Simulation summary

- In6PAs5 (P3m1, #156): GFN1-xTB (tight binding) atomic volume 28 Å^3/atom
- TiW3 (C2/m, #12), +2% uniaxial strain along [010]: DFT (LDA) theoretical energy band gap 0.0 eV